Calculated properties

According to DFT-r2SCAN, a neutral Sb-on-Sn antisite (next to 11 Ag and 1 Cu) in Ag11CuSn3Sb (Pmm2) (32-atom cell) has a density of states within about 0.4 eV of the Fermi energy of 0.247 states/eV per atom.

According to DFT-HSE06, Mg3YZn3 (P6_3/m) has a density of states within about 0.4 eV of the Fermi energy of 0.316 states/eV per atom.

According to rev-vdW-DF2, a (0001) film of Cu2Sn3 (about 8 Å thick, with Au for the outermost Cu) has a work function of 4.56 eV.

At the DFT-PBEsol level, a (110) slab of MnPt4Ni5 (P4/m) (8.4-Å-thick slab) (remark: doubtful: the result may have an error that comes from the set-up or the analysis) shows a maximum site-projected spin moment of 3.205 μ_B.